DFT results

ThAgFrS₃ in Cmcm / r2SCAN+rVV10 / calculated energy band gap 2.8 eV
C₁₅H₁₁Br₂MnN₃ in C2/c / r2SCAN+rVV10 / me* along b 6.8 m₀ / conduction-band effective mass along a 15 m₀